First-principles data

Calculations on cluster of 3 Rh atoms on Si(110) terminated by a single H on each top Si atom (minimum-energy geometry found, adsorbate–surface reaction allowed) with DFT (PBEsol) (remark: the same calculation in r2SCAN+rVV10 missed its lab check; it reacts with the surface, and a lower structure may well be missing) yield an E_b = [n E_adatom/slab − E_cluster/slab − (n − 1) E_slab]/n of 0.65 eV, an E_f/atom, referenced to the bulk metal of 0.64 eV and a per-atom atomization energy of the supported cluster, to free atoms and the bare surface of 6.03 eV.
Calculations on an O interstitial in wurtzite AlN [P6_3mc] with DD-RSH-CAM (remark: a lower state may be missing; this method missed its lab check) yield a (+1/0) donor level above the valence band of 1.82 eV, a (+1/0) donor level below the conduction band of 4.57 eV, a (0/-2) transition level above the valence band of 3.93 eV and a (0/-2) transition level below the conduction band of 2.47 eV.
With HSE06 hybrid DFT, we obtain for N_O in amorphous In-Ga oxide (In:Ga = 3:1) (O site, original bond lengths 1.85 Å (Ga) and 2.17, 2.31, 2.32 Å (In), Fermi energy at the CBM, relative to ½N2 and ½O2) (remark: a learned potential made the glass; not checked against measurements, and a related check on crystals missed; a single hole may be bound too weakly; one site in one model; includes a lasting rearrangement of the glass) an E_form, charge state 0 of 4.58 eV.
Calculations on the reaction Si-O + HF → Si-F + H-O of one molecule with one Si-O bond in amorphous Zn2SiO4 (at one 1.61 Å bond picked as typical, with the attacked Si bonded to 4 O, and the leaving O to 1 Si and 2 Zn at angles of 130° and 139° to the bond) with r²SCAN+rVV10 (remark: a learned potential made the glass; other bonds change too; the molecule splits at another bond first; the attacked bond doesn't fully break) yield a ZPVE contribution to the reaction energy ΔE_r (w.r.t. the gas-phase reactant and guest-free glass) of 0.05 eV.
With transition-state theory on RPBE with r²SCAN+rVV10's prefactor, we obtain for an iridium adatom on tungsten (100) (remark: the same calculation in r2SCAN+rVV10 missed its lab check on barriers; the prefactor is assumed, and may be tenfold off) a single-path rate of place exchange between adatom and surface atom at 25 °C of 1.8e-13 s⁻¹, a single-path rate of place exchange between adatom and surface atom at 100 °C of 1.9e-08 s⁻¹, a single-path rate of place exchange between adatom and surface atom at 250 °C of 0.010 s⁻¹ and a single-path rate of place exchange between adatom and surface atom at 400 °C of 16 s⁻¹.
Calculations on the substitutional-interstitial Al-O pair (Al on the Mo site) in Mo [Im-3m] (3.34 Å pair in a 108-site cell, 2 host atoms common to both first shells, O–Mo coordination number 4) with r2SCAN meta-GGA yield a change in relaxation volume upon pair formation of 0.3 Å³, a max. displacement of a matrix atom of 0.35 Å, a Bader charge on Al of 1.03 e, a minimum Al-Mo distance of 2.72 Å, a distance of the aluminum atom from its nominal lattice position of 0.05 Å and a Bader charge on O of -1.26 e.
Calculations on gaseous Mg(NMe2)(OH) (name: (dimethylamido)(hydroxo)magnesium) with ωB97M-V//ωB97X-D3(BJ) (remark: a structure keeps a stray imaginary mode) yield an energy change on structural relaxation of the cation after vertical ionization of -0.22 eV.
Calculations on the N-terminated rock-salt TiN(111)/fcc Ir(111) interface (stack given from the bottom upwards, 13:16 matched surface cells, coherency strain up to 0.4%, azimuthal misorientation 14° between successive crystals' close-packed rows) with r2SCAN meta-GGA (remark: an idealized interface) yield a net Bader charge per unit area on the bottom TiN layer of -3.1 e/nm² and an areal Bader charge density of the top Ir of 3.1 e/nm².
Calculations on a vacancy on the In sublattice in ZnGaInO4 [P2/m] (Ga and Zn ordered in rows, charge 0, spin 1/2, on the In site with 6 O at a mean 2.19 Å, about C1 symmetry, nucleus: O with 1 O at 1.31 Å, 1 Zn at 2.22 Å and 1 In at 2.39 Å, 1.31 Å from the atom with the most spin) with PBEsol on HSE06 geometries (remark: the state is in doubt; the sign means little, as η is near 1) yield an oxygen-17 quadrupole coupling constant (QCC) of -13.6 MHz.
With HSE06 ΔSCF, we obtain for an O atom (bonded to 1 Al at 1.72 Å and 1 Ga at 1.83 Å with an angle of 127°; 1.0 Å into the amorphous Al2SiO5 from the interface at the Ga face (0001) of GaN) in a stack of Al2SiO5 film on the GaN(0001) substrate (remark: atoms' shifts narrowly missed their lab check; one small model of the interface) an O 1s XPS peak shift towards higher binding energy from the average position inside the amorphous Al2SiO5 of -1.84 eV.
Calculations on the formation of Al(OH)3(H2O) and SbH3 from H2O and Al(OH)2(SbH2)(H2O) in aqueous solution (1 molar in pure water, molecules treated as undissociated, explicit solvent omitted) with ωB97M-V/SMD//B3LYP-D4 (remark: checked against only a few measurements) yield a free-energy change ΔG from reactants to products at 25 °C of -87.1 kJ/mol and an electronic energy change of the reaction of -67.0 kJ/mol.
Calculations on amorphous TaN (a-TaN) (formed by rapid cooling of the melt) with r²SCAN on PBEsol geometries (remark: a learned potential made the glass) yield an approximate Ta contribution to the projected density of states at the Fermi level of 88 % and an approximate N contribution to the projected density of states at the Fermi level of 12 %.
With HISS, we obtain for H interstitial close to the Si(001)/Si4O5N2 interface (bonded to 1 Si (charge +1) or 1 Si (charge -1), 1.3 Å into Si from interface 1) (remark: one site in one model; one charge is only metastable; includes a wider rearrangement of the stack; a lower state of another sort isn't counted; not converged with the cell's size; its depth differs with its charge; the same calculation in HSE06 missed its lab check) an energy of the 0/-1 charge transition level above the valence-band maximum of silicon of -0.05 eV.
With r2SCAN meta-GGA, we obtain for the (111) coherent twin boundary in C [Fd-3m] (hole concentration 2×10²⁰ cm⁻³) (remark: not checked against measurements) a planar fault energy of 122 mJ/m².
Calculations on gaseous TiF(OH)⁻ (doublet, anion of: fluoro(hydroxo)titanium) with ωB97X-D3(BJ) yield a Ti partial atomic charge (Hirshfeld) of -0.29 e, a F partial atomic charge (Hirshfeld) of -0.38 e, a sum of Hirshfeld atomic charges over the OH ligand of -0.33 e, a Hirshfeld spin population ρ_spin(Ti) of 1.01, a Hirshfeld spin population ρ_spin(F) of 0.00 and a Hirshfeld spin density on the hydroxide ligand of -0.01.
Calculations on the second intermediate in the aqueous cleavage of the Si-H bond of SiF3-H by HF2⁻ (3 further explicit waters, etchant at 1 mol/L, associative path; at this point: adduct) with B3LYP-D4/C-PCM yield a Si-H bond distance (bond to the leaving group) of 1.499 Å.
Calculations on Cl(ads) on MoSi2(112) (tetragonal, Si termination, Si precoverage 16.9 nm⁻²) (periodic surface cell of 1.24 square nanometres) with rev-vdW-DF2 (remark: the surface itself rearranges; the layer rearranges into a lower form than its reference; the layer has a lower arrangement that the search missed) yield a net Bader charge of the adsorbate of -0.74 e, a Δφ on adsorption of 0.11 eV and a maximum harmonic vibrational wavenumber of the adsorbate of 324 cm^-1.
With ωB97M-V/SMD//B3LYP-D4, we obtain for the first transition state in the aqueous cleavage of the Si-H bond of Si(BH3⁻)(SiH3)(OH)-H (a cluster model of silicon with boron) by HF (3 further explicit waters, etchant at 1 mol/L, associative path; at this point: Si-F forms and H transfer) a Si–H(leaving group) Wiberg bond index of 0.80, an IAO charge on the central Si atom of 0.84 e, an IAO partial charge of the leaving hydrogen atom of -0.28 e and a Wiberg bond order (WBO) of the forming silicon–fluorine bond of 0.28.
Calculations on an N atom (bonded to 2 C and Sn, and to Ru of the surface; one of 2 alike) of intact adsorbed Sn(NMe2)4 on O(2×2)/Ru(0001) surface with hcp-site O at 1/4 ML coverage (adsorbed at a surface density of 0.99 × 10¹⁴ per cm²) with PBEsol ΔSCF on r²SCAN+rVV10 geometries (remark: its lab check passed, but had no case like this; at best metastable, as a reacted form is lower; a bond of the surface opens) yield a N 1s core-level binding energy relative to E_F (calibrated against one experimental peak) of 397.59 eV.
With r²SCAN+rVV10, we obtain for Hf(MeCp)2Me(OMe) adsorbed on TiN(111), with a full layer of O in the places of the next N, and H on one O in three (molecularly adsorbed at 0.62 per nm²) (remark: not checked against measurements; an idealized termination) a binding energy to the surface (negative if bound) of -1.29 eV.
Calculations on a free-standing (001) film of 12 cation layers cut from polar orthorhombic (Pca21) ZrO2 (polar axis c, 1×2 cell, with 1 × (O²⁻ added on the positive face and O²⁻ taken off on the negative face) per 53 Å² cell) with r²SCAN+rVV10 (remark: not checked against measurements) yield a polar displacement at the film center normalized to the bulk value (along the bulk polar direction) of 109 %, a magnitude of the in-plane relative cation–anion displacement in the middle of the slab of 0.003 Å and a polar displacement of cations relative to anions at the film center, toward the positive surface of 0.314 Å.
With r²SCAN with HSE06 band edges + a polaron self-interaction correction, we obtain for a substitutional Sc impurity at the Hf site in o-HfO2 [Pca2_1] (remark: less sure for a partly filled d or f shell; a charge may not be stable; the host's gap may be too narrow; this method missed its lab check) a (+1/0) donor level above the valence band of 0.74 eV, a (+1/0) donor level below the conduction band of 5.34 eV, a (0/-1) acceptor level above the valence band of 0.89 eV and a (0/-1) acceptor level below the conduction band of 5.19 eV.
With one-shot HSE06 on r²SCAN+rVV10 orbitals and geometries, we obtain for the 2-cation-layer free-standing (001) slab of α-PbO2-structured GeO2 (Pbcn) (orientation given in the axes of a 4.3 × 5.3 × 4.8 Å cell, both faces clean) (remark: not checked against measurements; the film left that phase as it relaxed, and what it became depends on the search; the k-mesh can miss a band edge) an energy from the valence band maximum to the vacuum level (average of both surfaces) of 9.47 eV, an E_vac − E_CBM averaged over both faces of 4.17 eV and a theoretical VBM–CBM gap (counting any surface states) of 5.30 eV.
With r²SCAN+rVV10, we obtain for Cr-doped wurtzite AlN with Cr on 33.3% of cation sites (zero pressure, one Al32Cr16N48 SQS) a volume per cation site of 21.34 Å³, a c-to-a ratio of 1.538, an average internal structural parameter u of 0.3930 and a total magnetization of the cell, spin only, initialized ferromagnetically of 48 μ_B.
With r²SCAN + T-matrix and Boltzmann transport, we obtain for a substitutional H impurity at the O site in alpha-Ga2O3 [R-3c] (direction-averaged, defect charge +1, carrier-phonon scattering not included) (remark: this method missed its lab check on dopants that give free carriers; the defect's scattering is probably a little low) a defect concentration for a 10% reduction in lattice thermal conductivity at 300 K of 1.7e+20 cm⁻³.
With scalar-relativistic Hartree-Fock, we obtain for the zirconium–cadmium neutral-atom pair in isolation (lowest electronic state found, relative to the separated-atom limit) (remark: not checked against measurements) an interaction energy ΔE_int at 1.3 Å of 64.40 eV, an interaction energy ΔE_int at 1.4 Å of 44.70 eV, an interaction energy ΔE_int at 1.5 Å of 31.56 eV, an interaction energy ΔE_int at 1.6 Å of 22.46 eV, an interaction energy ΔE_int at 1.8 Å of 11.56 eV and an interaction energy ΔE_int at 2 Å of 6.008 eV.
Calculations on O trapped at a vacancy of Co in CoSi [P213] (O next to 2 Si and 1 Co) with r2SCAN meta-GGA (remark: rough, from a coarse k-mesh) yield a relaxation volume ΔV_rel of 3.3 Å³.
With PBEsol at r²SCAN's lattice, we obtain for a complex of a substitutional C impurity at the Si site and a substitutional P impurity at the Si site in alpha-quartz SiO2 [P3_221] (charge +1, C1 symmetry, local vibrational mode: the 2nd highest of 4) (remark: its lab check passed, but had no case like this) a harmonic vibrational frequency of 1488 cm^-1.
With r2SCAN meta-GGA, we obtain for a Ga atom (with a share of the trapped electrons; neighbours O at 1.87, 1.89 and 1.94 Å; nearest metal Ga at 2.48 Å; 1.52 Å from the defect) at an O vacancy holding one H (charge -1; as H on metal; the missing O was bonded to 1 In and 2 Ga; nearest metals Ga at 1.5 Å, Ga at 1.7 Å, In at 2.7 Å, Zn at 3.1 Å and In at 3.5 Å) in a-In–Ga–Zn–O with cation ratio In:Ga:Zn = 1:3:2 (remark: such values missed their lab check; a learned potential made the glass; metals trap two of the electrons, and in HSE06 such forms are almost never as stable as charge +1) a gallium-71 quadrupolar coupling C_Q of 26.8 MHz and a quadrupolar asymmetry parameter η_Q of 0.81.
With ωB97X-D3(BJ), we obtain for gaseous RhCp(SMe2)⁻ (doublet, anion of: (cyclopentadienyl)(dimethyl sulfide)rhodium) an energy of zero-point vibrations of 4.330 eV.
Calculations on tetragonal P42/nmc HfO2 with Be substituting 3.12% of the cation sites and charge-compensating vacancies on 1.56% of the O sites (zero pressure, one Hf31BeO63 SQS) with HSE06 hybrid DFT (remark: not checked against measurements; the tetragonal cell is distorted, and is tetragonal only on average) yield a theoretical VBM–CBM gap (counting any defect levels) of 6.12 eV.
Calculations on the reaction [C5H9O2]* + Mo(CO)6 → [C5H9O2]Mo(CO)5* + CO at a full inhibitor layer of pivalic acid (bound by tBuCOOH + OH* → C5H9O2* + H2O; 3.6 per nm²) on a-Al2O3 (7.2 OH/nm²) (surface cell area 1.11 nm², p = 10 Pa) with transition-state theory on ωB97M-V//r²SCAN+rVV10 (remark: not checked against measurements; one patch of a glass that a learned potential made; the slab has a lower form; with estimated vibrations) yield an Arrhenius activation energy of the reaction from the adsorbed state at 250 °C of 1.65 eV, a log10 of the first-order rate constant for reaction of the adsorbed species, in s⁻¹, at 250 °C of -3.6, a lg(k_rev/s⁻¹), T = 250 °C of 8.3 and a base-10 logarithm of the reactive sticking coefficient, 250 °C of -17.2.